First-principles data

PBEsol on HSE06 geometries run on theta-Al2O3 [C2/m], F on O's site next to N on O's site, charge +1, spin 1/2, on the O site with 3 Al at a mean 1.83 Å and the O site with 3 Al at a mean 1.79 Å, about C1 symmetry finished: net spin magnetization summed over all Al sites = 0.01 electrons, net spin magnetization summed over all F sites = 0.00 electrons, net spin magnetization summed over all N sites = 0.78 electrons, net spin magnetization summed over all O sites = 0.21 electrons
HSE run on wurtzite AlN [P63mc], Ca on Al's site next to Ca on Al's site, charge -1, spin 1/2, about Cs symmetry finished: net spin magnetization summed over all Al sites = 0.00 electrons, net spin magnetization summed over all Ca sites = 0.05 electrons, net spin magnetization summed over all N sites = 0.95 electrons